DFT results

DFT-PBE run on bcc gold, (1 1 1) facet, 3.7 Å slab finished: density of states N(E) averaged over approximately EF ± 0.2 eV = 0.383 states/eV per atom
DFT-PBEsol run on Ni₅Pd₂ in C2/m, monoclinic, (1 0 0) facet, 12.0 Å slab finished: density of states N(E) averaged over approximately EF ± 0.2 eV = 1.650 states/eV per atom, spin polarization P close to the Fermi level = -82.60 %, largest single-site spin moment (m_max) = 0.847 Bohr magnetons